## added nitrogen atom in amorphous Ta50C25N25, single-cell result, most stable binding site, local environment Ta 2.02, 2.06, 2.12, 2.27, 2.58 Å
DFT (r2SCAN) results
remark: a most stable site has a host atom moved to another place, and a lower one may have been missed; a learned potential made the glass
Bader charge of N: -1.62 e
rough partial volume of N: 1.5 Å³
largest displacement of a host atom (one of C): 3.10 Å

## beta-Si3N4 (0001) (clean surface), surface N atom (bonded to 2 Si, and to Zr of the adsorbate; 0.2 Å below the adsorbate-free surface's top heavy atom; one of 3 alike) beside intact adsorbed Zr(NMe2)4, surface coverage 0.67 nm⁻²
r2SCAN on r2SCAN+rVV10 geometries results
remark: the surface is metastable, as it has a lower form; partly dissociated, with a bond stretched by over 18%
Bader charge of N (ground state): -2.15 e
Bader charge of N (with the core hole, counting its charge): -1.64 e
range of the initial-state N 1s shifts over the like atoms (highest less lowest): 0.22 eV